{"formula": "Ge", "sg": "P-3m1", "case": "neutral Ge vacancy, 36-atom cell, from the pure elements", "xc": "LDA", "remark": "doubtful: it includes the strain energy of another functional's geometry", "ΔEf [eV]": 2.8, "measured": "Ge (Fd-3m): vacancy formation energy = 2 eV (quenching)"}
{"formula": "IrO4Ti", "sg": "Pmmm, orthorhombic", "case": "neutral iridium vacancy (V_Ir) (site 2 of 2), pure-element reservoirs, 24-atom supercell", "xc": "PBE", "ΔEf [eV]": 3.6}
{"formula": "YNbC2", "sg": "R-3m", "case": "neutral Nb-on-Y antisite, 28-atom cell, from the pure elements", "xc": "PBE", "ΔEf [eV]": -0.1}
{"formula": "As2In3P", "sg": "I-4m2, tetragonal", "case": "neutral arsenic self-interstitial (As_i), in-plane strain: -1.5% biaxial, plane: (001), cell size: 30 atoms, μi = μi(pure element)", "xc": "PBE", "remark": "doubtful: it includes the strain energy of another functional's geometry", "ΔEf [eV]": 3.0}
{"formula": "PbPdRuZn", "sg": "P4mm, tetragonal", "case": "neutral palladium-on-zinc antisite defect (Pd_Zn), pure-element reservoirs, 32-atom supercell", "xc": "r2SCAN", "remark": "doubtful: it includes the strain energy of another functional's geometry", "ΔEf [eV]": 0.8}
{"formula": "AlGa3P4", "sg": "P3m1, trigonal", "case": "neutral gallium-on-aluminum antisite defect (Ga_Al), pure-element reservoirs, 32-atom supercell", "xc": "PBE", "ΔEf [eV]": 0.4}
{"formula": "C3Ge2Si", "sg": "Cm, monoclinic", "case": "neutral silicon-on-carbon antisite defect (Si_C) (site 3 of 3), pure-element reservoirs, 36-atom supercell", "xc": "PET-OMat-S (machine-learned potential)", "ΔEf [eV]": 0.8}
{"formula": "In2GaAlO6", "sg": "P-6m2", "case": "neutral In vacancy, 30-atom cell, from the pure elements", "xc": "LAK", "remark": "doubtful: it includes the strain energy of another functional's geometry", "ΔEf [eV]": 9.9}
{"formula": "PtSeTe", "sg": "P3m1, trigonal", "case": "neutral tellurium-on-platinum antisite defect (Te_Pt), pure-element reservoirs, 27-atom supercell", "xc": "PBE", "ΔEf [eV]": 1.7}
{"formula": "Heusler TiFe2Sn", "sg": "Fm-3m", "case": "neutral Sn vacancy, 32-atom cell, from the pure elements", "xc": "LDA", "remark": "doubtful: it includes the strain energy of another functional's geometry", "ΔEf [eV]": 7.4}
{"formula": "Mo4S5Se3", "sg": "P3m1, trigonal", "case": "neutral sulfur vacancy (V_S) (site 5 of 5), pure-element reservoirs, 36-atom supercell", "xc": "PET-OMAD-S+D3(BJ) (machine-learned potential)", "ΔEf [eV]": 3.5}
{"formula": "AlGaInP3", "sg": "P3m1, trigonal", "case": "neutral indium vacancy (V_In), pure-element reservoirs, 24-atom supercell", "xc": "PBE", "remark": "doubtful: it includes the strain energy of another functional's geometry", "ΔEf [eV]": 3.2}
{"formula": "KLi4NbO5", "sg": "P-1, triclinic", "case": "neutral oxygen vacancy (V_O) (site 3 of 5), pure-element reservoirs, 44-atom supercell", "xc": "r²SCAN+D3(BJ)-ATM", "remark": "doubtful: it includes the strain energy of another functional's geometry", "ΔEf [eV]": 6.9}
{"formula": "Al2LiNaSe4", "sg": "C222_1, orthorhombic", "case": "neutral interstitial fluorine atom (F_i), pure-element reservoirs, 32-atom supercell", "xc": "WC", "remark": "doubtful: it includes the strain energy of another functional's geometry", "ΔEf [eV]": -2.8}
{"formula": "rutile CrO2", "sg": "P4_2/mnm, tetragonal", "case": "neutral chromium vacancy (V_Cr), supercell size: 24 atoms, chemical potential limit: Cr-rich", "xc": "PBEsol", "ΔEf [eV]": 6.4}
{"formula": "Sb4Se3Te3", "sg": "P1", "case": "neutral Te-on-Sb antisite (site 2 of 4), 30-atom cell, from the pure elements", "xc": "PBE+D3(BJ)", "ΔEf [eV]": 1.0}
{"formula": "Sc5Ta5Ge6", "sg": "Pm", "case": "neutral Sc vacancy (site 4 of 4), 32-atom cell, from the pure elements", "xc": "PET-OMAD-S (machine-learned potential)", "ΔEf [eV]": 2.8}
{"formula": "sinoite (N2OSi2)", "case": "neutral interstitial copper atom (Cu_i), pure-element reservoirs, 30-atom supercell", "xc": "PBEsol", "ΔEf [eV]": 4.1}
{"formula": "AlBiNi6", "sg": "P4/mmm, tetragonal", "case": "neutral bismuth vacancy (V_Bi), pure-element reservoirs, 32-atom supercell", "xc": "PET-OMat-S (machine-learned potential)", "ΔEf [eV]": 1.7}
{"formula": "orthorhombic GeRh", "case": "neutral germanium vacancy (V_Ge), supercell size: 32 atoms, chemical potential limit: Ge-rich", "xc": "r2SCAN", "ΔEf [eV]": 3.0}
{"formula": "CoPdTe4", "sg": "P2/m", "case": "neutral Te vacancy (next to 2 Co and 1 Pd), under -1.6% of biaxial strain in the (001) plane ({10-10} on the underlying hexagonal axes), 24-atom cell, from the pure elements", "xc": "PET-OMat-S (machine-learned potential)", "ΔEf [eV]": 1.4}
{"formula": "Sb2Se2Te", "case": "neutral Sb vacancy (next to 3 Se and 3 Te) in a sheet, 35-atom cell, from the pure elements", "xc": "PBE", "remark": "doubtful: it includes the strain energy of another functional's geometry", "ΔEf [eV]": 1.8}
{"formula": "NbS2", "case": "neutral sulfur vacancy (V_S) in a sheet, supercell size: 36 atoms, chemical potential limit: Nb-rich", "xc": "PBEsol", "ΔEf [eV]": 0.2}
{"formula": "N2RuW", "sg": "P3m1, trigonal", "case": "neutral interstitial carbon atom (C_i), pure-element reservoirs, 32-atom supercell", "xc": "PBEsol", "remark": "doubtful: it includes the strain energy of another functional's geometry", "ΔEf [eV]": 4.7}
{"formula": "GaGe2SbTe5", "sg": "P3m1, trigonal", "case": "neutral germanium vacancy (V_Ge) (site 1 of 2), pure-element reservoirs, 36-atom supercell", "xc": "r2SCAN", "remark": "doubtful: it includes the strain energy of another functional's geometry", "ΔEf [eV]": 0.4}
{"formula": "ZrNi2", "sg": "Fd-3m", "case": "neutral Ni-on-Zr antisite, 24-atom cell, Ni-rich", "xc": "MACE-MPA-0 (machine-learned potential)", "ΔEf [eV]": -1.4}
{"formula": "Al2AsSb", "sg": "R3m, rhombohedral", "case": "neutral antimony vacancy (V_Sb), pure-element reservoirs, 28-atom supercell", "xc": "PBE", "remark": "doubtful: it includes the strain energy of another functional's geometry", "ΔEf [eV]": 2.5}
{"formula": "Mo5N8W3", "sg": "Cm, monoclinic", "case": "neutral nitrogen vacancy (V_N) (site 3 of 6), pure-element reservoirs, 32-atom supercell", "xc": "PET-OMat-S (machine-learned potential)", "ΔEf [eV]": 2.0}
{"formula": "HfSe4Zr", "sg": "I-4m2, tetragonal", "case": "neutral zirconium vacancy (V_Zr), pure-element reservoirs, 30-atom supercell", "xc": "PBE", "remark": "doubtful", "ΔEf [eV]": 5.7}
{"formula": "AlAsInSb", "sg": "P3m1, trigonal", "case": "neutral antimony vacancy (V_Sb), pure-element reservoirs, 36-atom supercell", "xc": "PBE", "remark": "doubtful: it includes the strain energy of another functional's geometry", "ΔEf [eV]": 2.8}
{"formula": "CN2Nb6", "sg": "P-3m1, trigonal", "case": "neutral nitrogen vacancy (V_N), pure-element reservoirs, 36-atom supercell", "xc": "PBE", "remark": "doubtful: it includes the strain energy of another functional's geometry", "ΔEf [eV]": 3.0}
{"formula": "MoSeTe3W", "sg": "P3m1, trigonal", "case": "neutral tellurium vacancy (V_Te) (site 2 of 3), pure-element reservoirs, 24-atom supercell", "xc": "rev-vdW-DF2", "ΔEf [eV]": 2.6}